First-principles data

Within DFT-HSE06, the complex formed by hydrogen at an interstitial site and a silicon-on-lanthanum substitution in hexagonal La$_{2}$O$_{3}$ [P-3m1] (charge +1, spin 1/2, about C1 symmetry, nucleus: La with 7 O at 2.33 to 2.80 Å and 1 H at 2.79 Å, with the most spin) (remark: hardly checked against measurements for such a metal; this charge is never the stable one; probably depends on the cell's size; the orbital term is left out, and may be large; the isotropic part lacks core polarization) is found to have a ¹³⁹La isotropic hyperfine coupling constant of 62.6 MHz and a lanthanum-139 axial hyperfine parameter b (with A∥ = a + 2b) of 12.5 MHz.
Within r²SCAN+rVV10, the reaction La-O + HCl → La-Cl + H-O of one molecule with one La-O bond in a-LaAlO$_{3}$ (at a representative 2.67 Å La–O bond, with the attacked La coordinated by 7 O, and the leaving O by 1 Al and 3 La at 100°, 102° and 103° to that bond) (remark: a learned potential made the glass; other bonds change too; the molecule falls apart with no barrier; includes a lasting rearrangement of the glass) is found to have a ZPE(products) − ZPE(free reactant molecule) − ZPE(empty glass) of 0.17 eV.
Within HSE06 at r²SCAN's lattice, Si on In's site next to a vacancy of In in zinc-blende InP [F-43m] (charge -1, C1 symmetry, local vibrational mode: the 2nd highest of 7) is found to have a harmonic vibrational frequency (64-site supercell, single k-point) of 408 cm⁻¹.
A Zn atom (neighbours O at 1.94, 2.00, 2.09 and 2.20 Å; H at 1.81 Å; nearest metal Zn at 2.82 Å; 1.81 Å from the defect) at interstitial H (charge -1; as H on metal; nearest metals Zn at 1.8 Å, Ga at 1.8 Å, Zn at 2.2 Å, Zn at 2.5 Å and Zn at 2.7 Å) in amorphous indium gallium zinc oxide with an atomic ratio of In:Ga:Zn = 1:1:4 was studied in LAK on r²SCAN geometries (remark: such values missed their lab check; a learned potential made the glass; usually not the lowest form at this charge), where its ⁶⁷Zn quadrupolar coupling constant C_Q equals 25.7 MHz and its EFG asymmetry parameter η equals 0.53.
Within r²SCAN+rVV10, Y_W with adjacent adsorbed H in monolayer 2H-WS$_{2}$ without substrate (remark: the same atoms are lower as another defect; not checked against measurements) is found to have a formation energy when neutral (from hcp Y, H2 gas and bcc W) of 0.96 eV.
A C atom (bonded to 3 H and C; one of 6 alike) of intact adsorbed W(NtBu)2(NMe2)2 on Mo(110) (clean surface) (θ = 0.65 nm⁻²) was studied in r²SCAN on r²SCAN+rVV10 geometries (remark: partly dissociated, with a bond stretched by over 18%; at best metastable, as a reacted form is lower), where its initial-state Bader charge of C (no core hole) equals -0.02 e, its Bader charge on C in the core-hole state, including the charge of the hole equals -1.10 e, its adsorbate's uptake of Bader electrons in response to core ionisation (overstates the charge transfer) equals 0.56 and its initial-state ΔBE(C 1s) range across like atoms (max − min) equals 0.43 eV.
An O atom (bonded to 4 In at 2.09 to 2.30 Å) in indium gallium oxide (amorphous, 2 In per 1 Ga) (sample 6, generated by quenching, no defect introduced) was studied in DFT-r2SCAN (remark: such values missed their lab check; a learned potential made the glass), where its nuclear quadrupole coupling constant C_Q of ¹⁷O equals 3.04 MHz and its EFG asymmetry parameter η equals 0.30.
Within PBE0-D3(BJ)/SMD//B3LYP-D4, the H$_{3}$PO$_{4}$-assisted hydrolysis of the Si–Si bond in the silicon cluster model SiH$_{2}$F-SiH$_{3}$ in aqueous solution (associative attack at 1 molar etchant, with 3 more water molecules included explicitly) (remark: this method missed its lab check; the vibrations don't confirm a saddle) is found to have a free energy of the Si–Si cleavage transition state TS2 at 25 °C relative to the reactants at infinite separation of 101.7 kJ mol⁻¹.
the wet-etch reaction in which aqueous F⁻ breaks the Si-Si bond of silicon modeled as a Si(SiH$_{3}$)F$_{2}$-SiH$_{3}$ cluster (associative attack at 1 molar etchant, with 2 more water molecules included explicitly) was studied in LC-ωPBE-D3(BJ)/SMD//B3LYP-D4 (remark: this method missed its lab check), where its relative free energy of the product complex (PC) at 25 °C, with the sum of the isolated reactants set to zero equals -127.0 kJ mol⁻¹.
A fluorine-on-oxygen substitution in theta-Al$_{2}$O$_{3}$ (O site, CN = 3 (Al), d$_{avg}$ = 1.79 Å, M = 1 μB (q = 0), 0 μB (q = -1), metastable at q = -1) was studied in DFT-r2SCAN (remark: one charge is never the lowest (negative U); this method missed its lab check), where its (0/-) level relative to the valence band maximum equals 5.16 eV and its (0/-) level's depth below the conduction band minimum equals 0.40 eV.
Within DFT-PBEsol, the band of the N-N stretch of NH2 bonded to N (one mode per cell) at the reacting site after the step N-MoF5* + N2H4 → N-MoF4(NHNH2)* + HF (earlier: MoF6 binds at N-H and loses F as HF; one surface proton had also moved) on β-Si3N4(0001) with 6.0 NH2 and 6.0 NH per nm² (1.5 nm² cell) (remark: not checked against measurements; the product may have lower forms; rough, from few k-points) is found to have an I$_{IR}$ per cell (in-plane, x + y) of 13 km/mol.
Within HSE06//r²SCAN+rVV10, a single Sn atom adsorbed on the Cl-passivated Si(100)-2×1 surface with one Cl per dimer atom (remark: the same calculation in r2SCAN+rVV10 missed its lab check on barriers; the adatom is metastable, as it's lower once it enters or rearranges the surface; may depend on the cell and k-mesh) is found to have a ΔE$_{hop}$, easy direction of 0.683 eV and an activation energy for surface diffusion by hopping, second-lowest-barrier direction of 0.752 eV.
Within DFT-r2SCAN, the complex formed by a zinc-on-gallium substitution and a fluorine-on-nitrogen substitution in alpha-GaN (defect charge of +1) is found to have an average partial charge from Bader analysis of 2 nitrogen atoms 4.1 Å away from the defect center of -1.60 e.
Within r²SCAN+rVV10, (2×1)-reconstructed Ge(100) with one H on every dimer atom after H→F exchange of 4.7 per nm² (surface area of 1.28 nm² per cell) (remark: this method missed its lab check on level shifts) is found to have an energy of the highest occupied electronic state in the slab's upper half, with the vacuum level at zero of -6.65 eV and a LUMO level of the upper half of the slab relative to vacuum of -5.29 eV.
GaP (space group F-43m) doped with Cd to 1.5×10²¹ cm⁻³ (6.25% substitution of Ga) (neutral dopants on a regular lattice, r2SCAN cell of the dopant-free crystal, SOC off) was studied in TASK on r²SCAN geometries (remark: not checked against measurements), where its E$_{V}$ − E$_{F}$ (undoped host with the same number of holes in jellium) equals 0.353 eV.
Within CCSD(T)//ωB97X-D3(BJ), H⁺ fragment ion production via e⁻ + BH$_{2}$(NiPr$_{2}$) → BH(NiPr$_{2}$) + H⁺ + 2e⁻ in the gas phase (remark: not checked against measurements) is found to have a 0 K thermochemical limit for the reaction of 18.10 eV.
the gas-phase abstraction Zn(CH3)2 + Cl → Zn(CH2)(CH3) + HCl was studied in transition-state theory with Eckart tunneling on PW6B95-D3(BJ)//ωB97X-D3(BJ) (remark: overstated, as the saddle lies below the reactants; the pair may be trapped as a complex), where its log₁₀[k$_{∞}$(100 °C)/(cm³ molec⁻¹ s⁻¹)] equals -9.4, its log₁₀[k$_{∞}$(200 °C)/(cm³ molec⁻¹ s⁻¹)] equals -9.3, its log₁₀[k$_{∞}$(300 °C)/(cm³ molec⁻¹ s⁻¹)] equals -9.3 and its log₁₀[k$_{∞}$(400 °C)/(cm³ molec⁻¹ s⁻¹)] equals -9.3.
a single hafnium atom on the (100) face of tungsten was studied in DFT-PBEsol (remark: the same calculation in r2SCAN+rVV10 missed its lab check on metal adatoms), where its energy of adsorption from the free atom (negative for stable adsorption) equals -7.723 eV.
Within rev-vdW-DF2, the band of the antisymmetric C-H stretch of CH3 bonded to Si (6 modes per cell) at the reacting site after the step SiMe3(NMe2) → SiMe3* + NMe2* on Cu(110) (clean) (in-plane cell area of 1.1 nm²) (remark: the product may have lower forms) is found to have an average length of the bonds undergoing the stretching vibration of 1.103 Å.
A molybdenum-on-gallium substitution in beta-Ga$_{2}$O$_{3}$ [C2/m] (charge 0, spin 3/2, on the Ga site with 6 O at a mean 2.00 Å, about Cs symmetry, nucleus: Ga with 4 O at 1.83 to 1.86 Å, 3.33 Å from the atom with the most spin) was studied in r²SCAN on HSE06 geometries, where its nuclear quadrupole coupling constant (NQCC) of gallium-69 equals 18.0 MHz and its spin density integrated over the atom's Voronoi cell equals 0.005 electrons.
Within PBEsol ΔSCF on r²SCAN+rVV10 geometries, a C atom (in C3NiO3; bonded to O and Ni) of the adsorbed product of the step Ni(CO)4 → Ni(CO)3* + CO* on Ir(111) (clean surface) (θ = 0.98 nm⁻²) (remark: its lab check passed, but had no case like this; the product may have lower forms) is found to have a C 1s core-level binding energy (CLBE, Fermi-level reference, aligned to one measured peak) of 285.86 eV.
Within HISS, a Si vacancy defect near the (111) Si/SiO$_{2}$ interface (depth 1.5 Å in Si (interface 2), site coordinated by 4 Si) (remark: one site in one model; the defect moves or rebonds away from this site; includes a wider rearrangement of the stack; the same calculation in HSE06 missed its lab check) is found to have an E$_{t}$ − E$_{v}$ (+1/0), Si of 0.21 eV.
A Si atom (bonded to 4 O at 1.55 to 1.66 Å; 1.6 Å from the defect's centre; 2.4 Å into the amorphous SiO2 from the interface) at an O dangling bond (backed by one Si) (charge -1; 1.5 Å into the amorphous SiO2 from the interface) in a stack of a-SiO$_{2}$/1L-MoS$_{2}$ heterostructure was studied in r²SCAN ΔSCF on HSE06+D3(BJ) geometries (remark: atoms' shifts narrowly missed their lab check; one small model of the interface; the frozen core made Si's shifts 12% too large in test molecules), where its ΔE$_{B}$(Si 2p) referenced to the average line position inside the a-SiO$_{2}$ layer without the defect equals -2.21 eV.
Within r²SCAN+rVV10, the reaction N2H4 → NHNH2* + H* (dissociative adsorption) on bare anatase TiO$_{2}$(101) (in-plane supercell area of 1.16 nm²) is found to have a ZPE contribution to E$_{a}$ (from the adsorbed state) of -0.17 eV, a ΔE$_{ZPE}$ of the TS, referenced to infinitely separated reactants of -0.08 eV, a ZPE correction to E$_{ads}$ (before reaction) of 0.09 eV and a ZPVE correction to the reaction energy from separated reactants to the product of 0.01 eV.
Within RPBE on rescaled PBEsol geometries, the B step edge (close-packed, triangular microfacet) on the (111) face of cubic Pt [Fm-3m] (single-layer height, without reconstruction) (remark: not checked against measurements; fitted to a few narrow terraces) is found to have a prefactor A of the repulsive energy per unit length A/w² between steps a distance w apart of 1704 meV Å.
(Be, Zr)-codoped w-GaN with Be on 25% and Zr on 25% of cation sites (relaxed lattice parameters and positions (zero stress), one Ga$_{24}$Be$_{12}$Zr$_{12}$N$_{48}$ SQS, no configurational averaging) was studied in r²SCAN+rVV10, where its ECN of Ga equals 3.9, its average bond length l$_{av}$ of Ga equals 1.948 Å, its ECN of Be equals 3.5, its average bond length l$_{av}$ of Be equals 1.772 Å, its ECN of Zr equals 4.2 and its average bond length l$_{av}$ of Zr equals 2.087 Å.
Within rev-vdW-DF2, the reaction RhCp(CO)2* + O* → RhCp(CO)* + CO2* on Rh(211) precovered with 7.9 O per nm² (in-plane cell area 1.78 nm²) (remark: this method missed its lab check on clean surfaces' barriers; the layer rearranges into a higher form than its reference, and a lower one may exist; an adsorbate's ring lies on the surface, and has nearly left its metal; the barrier may be too low, as DFT didn't follow the whole path) is found to have a ΔE‡ from the separately adsorbed reactants of 1.41 eV.
The complex formed by nitrogen at an interstitial site and a zirconium-on-hafnium substitution in monoclinic HfO$_{2}$ (charge 0, spin 1/2, about C1 symmetry, nucleus: O with 1 N at 1.38 Å, 2 Hf at 2.16 to 2.22 Å and 1 Zr at 2.32 Å, 1.38 Å from the atom with the most spin) was studied in DFT-HSE06 (remark: this charge is never the stable one), where its ¹⁷O principal hyperfine coupling constant (smallest in magnitude) equals 14.0 MHz, its ¹⁷O HFC principal value A$_{ii}$ (second largest in magnitude) equals 17.9 MHz, its principal component of A(¹⁷O) with the largest absolute value equals -94.8 MHz and its core-polarization contribution to the ¹⁷O isotropic hyperfine coupling constant equals 29.5 MHz.
Within PBE0-D3(BJ)//ωB97X-D3(BJ), gaseous NiH(dmap) (dmap: 1-dimethylamino-2-propoxide) (remark: the singlet is spin-contaminated, so the true gap may be twice this) is found to have a singlet–triplet energy difference (singlet minus triplet) of 32.2 kJ mol⁻¹.
an H interstitial near the interface of fully strained In$_{0.5}$Ga$_{0.5}$P on GaAs(001) (interface 1, 7.1 Å into the GaAs, charge-dependent bonding: 1 As + 1 Ga (q = +1), 1 Ga (q = -1)) was studied in TASK (remark: one site in one model; the same calculation in HSE06 missed its lab check), where its effective Hubbard correlation energy U of the defect at charge 0 equals -0.87 eV.
a near-interface O interstitial at Al$_{2}$O$_{3}$ on GaN(0001) (3.8 Å into the amorphous Al2O3 from interface 1, the Ga face, (0001), of GaN against Al2O3, bonded to 2 Al + 1 Ga at charge 0, bonded to 2 Al + 1 Ga at charge -2) was studied in DFT-HSE06 (remark: one site in one model; the defect moves or rebonds away from this site; this method missed its lab check), where its A$_{iso}$(17O) of the atom with the highest spin population, q = -1 equals -84.4 MHz.
the ligand redistribution SnHCl(g) + BH$_{3}$(g) → SnH$_{2}$(g) + BH$_{2}$Cl(g) was studied in ωB97M-V//ωB97X-D3(BJ) (remark: not checked against measurements), where its ΔH of reaction at 298 K equals 34.6 kJ mol⁻¹, its Gibbs free energy of reaction at 100 °C and 1 bar equals 33.9 kJ mol⁻¹, its Gibbs free energy of reaction at 200 °C and 1 bar equals 33.8 kJ mol⁻¹, its Gibbs free energy of reaction at 300 °C and 1 bar equals 33.6 kJ mol⁻¹ and its Gibbs free energy of reaction at 400 °C and 1 bar equals 33.5 kJ mol⁻¹.